Simulation summary

* trigonal VSSe (P-3m1, No. 164), with the lattice vectors of TiSSe: PBE+D3(BJ) density of states at the Fermi level 0.405 states/eV per atom, spin polarisation near the Fermi level -54.57 %, largest spin moment on one atom 0.764 μB
* monoclinic ordered Hf0.6Zr0.4N (C2/m, No. 12), -2.4% uniaxial deformation along [001], cell otherwise fixed: PBEsol density of states at the Fermi level 0.295 states/eV per atom